{"formula": "BaMnP2O7", "sg": "P21/c", "case": "at 600 K", "xc": "r2SCAN+U", "a-axis κph within one 100 nm crystallite [W/(m K)]": 0.92, "intragranular κ_lat along the b axis (grain size 100 nm) [W/(m K)]": 1.1, "c-axis lattice thermal conductivity of a single 100 nm grain [W/(m K)]": 0.73}
{"formula": "Sr2Bi2O5", "sg": "P21/m", "case": "at 300 K", "xc": "DFT (r2SCAN)", "a-axis κph within one 100 nm crystallite [W/(m K)]": 1.4, "intragranular κ_lat along the b axis (grain size 100 nm) [W/(m K)]": 2.4, "c-axis lattice thermal conductivity of a single 100 nm grain [W/(m K)]": 2.5}
{"formula": "β-hafnium nitride iodide", "case": "calculated at 600 K", "xc": "r2SCAN+rVV10", "a-axis κph within one 100 nm crystallite [W/(m K)]": 6.5, "intragranular κ_lat along the b axis (grain size 100 nm) [W/(m K)]": 6.5, "c-axis lattice thermal conductivity of a single 100 nm grain [W/(m K)]": 0.37}
{"formula": "MgSn(AsO4)2", "sg": "No. 12", "case": "calculated at 600 K", "xc": "DFT (r2SCAN)", "a-axis κph within one 100 nm crystallite [W/(m K)]": 3.0, "intragranular κ_lat along the b axis (grain size 100 nm) [W/(m K)]": 4.6, "c-axis lattice thermal conductivity of a single 100 nm grain [W/(m K)]": 2.7}
{"formula": "NaGe2N3", "sg": "Cmc21", "case": "at 300 K", "xc": "DFT (r2SCAN)", "a-axis κph within one 100 nm crystallite [W/(m K)]": 10, "intragranular κ_lat along the b axis (grain size 100 nm) [W/(m K)]": 13, "c-axis lattice thermal conductivity of a single 100 nm grain [W/(m K)]": 15}
{"formula": "Ca5N2Se2", "sg": "C2/m", "case": "at 300 K", "xc": "DFT (r2SCAN)", "a-axis κph within one 100 nm crystallite [W/(m K)]": 1.6, "intragranular κ_lat along the b axis (grain size 100 nm) [W/(m K)]": 1.6, "c-axis lattice thermal conductivity of a single 100 nm grain [W/(m K)]": 1.6}
{"formula": "ordered MoTe0.5Se1.5", "sg": "No. 187", "case": "calculated at 600 K", "xc": "r2SCAN+rVV10", "a-axis κph within one 100 nm crystallite [W/(m K)]": 12, "intragranular κ_lat along the b axis (grain size 100 nm) [W/(m K)]": 12, "c-axis lattice thermal conductivity of a single 100 nm grain [W/(m K)]": 0.30}
{"formula": "CuNb2O6", "sg": "C2", "case": "at 300 K", "xc": "DFT (r2SCAN)", "a-axis κph within one 100 nm crystallite [W/(m K)]": 1.6, "intragranular κ_lat along the b axis (grain size 100 nm) [W/(m K)]": 2.1, "c-axis lattice thermal conductivity of a single 100 nm grain [W/(m K)]": 2.4}
{"formula": "CuCdF4", "sg": "I4/mcm", "case": "at 300 K", "xc": "DFT (r2SCAN)", "a-axis κph within one 100 nm crystallite [W/(m K)]": 2.7, "intragranular κ_lat along the b axis (grain size 100 nm) [W/(m K)]": 2.7, "c-axis lattice thermal conductivity of a single 100 nm grain [W/(m K)]": 2.8}
{"formula": "BaSrMgSbAs", "sg": "No. 36", "case": "calculated at 300 K", "xc": "r2SCAN+rVV10", "a-axis κph within one 100 nm crystallite [W/(m K)]": 2.0, "intragranular κ_lat along the b axis (grain size 100 nm) [W/(m K)]": 0.90, "c-axis lattice thermal conductivity of a single 100 nm grain [W/(m K)]": 1.6}
{"formula": "Sr3Ga4O9", "sg": "No. 2", "case": "calculated at 600 K", "xc": "DFT (r2SCAN)", "a-axis κph within one 100 nm crystallite [W/(m K)]": 1.1, "intragranular κ_lat along the b axis (grain size 100 nm) [W/(m K)]": 1.3, "c-axis lattice thermal conductivity of a single 100 nm grain [W/(m K)]": 1.3}
{"formula": "Sr2FeAl3O8", "sg": "P21", "case": "at 600 K", "xc": "r2SCAN+U", "a-axis κph within one 100 nm crystallite [W/(m K)]": 1.4, "intragranular κ_lat along the b axis (grain size 100 nm) [W/(m K)]": 1.3, "c-axis lattice thermal conductivity of a single 100 nm grain [W/(m K)]": 1.4}
{"formula": "ZnMnIrO6", "sg": "No. 163", "case": "calculated at 600 K", "xc": "r2SCAN+U", "a-axis κph within one 100 nm crystallite [W/(m K)]": 3.5, "intragranular κ_lat along the b axis (grain size 100 nm) [W/(m K)]": 3.5, "c-axis lattice thermal conductivity of a single 100 nm grain [W/(m K)]": 2.1}
{"formula": "Ca2MgFe(CO3)4", "sg": "No. 2", "case": "calculated at 600 K", "xc": "r2SCAN+U", "a-axis κph within one 100 nm crystallite [W/(m K)]": 2.3, "intragranular κ_lat along the b axis (grain size 100 nm) [W/(m K)]": 1.9, "c-axis lattice thermal conductivity of a single 100 nm grain [W/(m K)]": 2.0}
{"formula": "YFeO4", "sg": "I41/amd", "case": "at 300 K", "xc": "r2SCAN+U", "a-axis κph within one 100 nm crystallite [W/(m K)]": 5.0, "intragranular κ_lat along the b axis (grain size 100 nm) [W/(m K)]": 5.0, "c-axis lattice thermal conductivity of a single 100 nm grain [W/(m K)]": 7.7}
{"formula": "Ca5Al2Sb6", "sg": "No. 55", "case": "calculated at 600 K", "xc": "r2SCAN+rVV10", "a-axis κph within one 100 nm crystallite [W/(m K)]": 0.68, "intragranular κ_lat along the b axis (grain size 100 nm) [W/(m K)]": 0.71, "c-axis lattice thermal conductivity of a single 100 nm grain [W/(m K)]": 1.1}